Computed values

With DFT (PBEsol), we obtain for the (100) surface plane of AsSiTa (P4/nmm) (film thickness 7.0 Å) an electron work function of 4.58 eV.
With revPBE, we obtain for the (110) surface of B2 RuAl (Pm-3m) (12.6 Å film) an electron work function of 4.58 eV.
Calculations on the (001) surface of Pt2Mo-type VNi2 (Immm) (3.8 Å film) with DFT (PBE) yield an electron work function of 4.97 eV.
With r2SCAN meta-GGA, we obtain for the (001) surface plane of AuBi₂PdSn₆ (P2) (film thickness 11.7 Å) an electron work function of 4.04 eV.